Simulation summary

TmCu4Ag (space group F-43m) | r²SCAN | bulk modulus 125 GPa